First-principles data

| crystal | symmetry | case | theory | volume [Å³/atom] |
|---|---|---|---|---|
| Mg₂Pb₂SnSe₅ | I4/mmm | at 4 GPa | r²SCAN | 24.2 |
| Sc₃CuO | Cmcm | at 4.5 GPa | MACE-MPA-0 (machine-learned potential) | 15.5 |